DFT results

Q: What does r²SCAN+rVV10 give for cubic CuI(110)/tetragonal ZrO$_{2}$(001), lattice match 2?
A: The work of separation is 0.276 J m⁻², the minimum interfacial distance is 1.96 Å and the interface dipole barrier is 0.0948 eV.

Task: estimate the r²SCAN+rVV10 with HSE06 band edges result for P42/mnm GeO2(110) on P63/mmc YCuO2(11-20).
Answer: VBO (GeO$_{2}$ − YCuO$_{2}$) -3.62 eV and CBO (GeO$_{2}$ − YCuO$_{2}$) -3.80 eV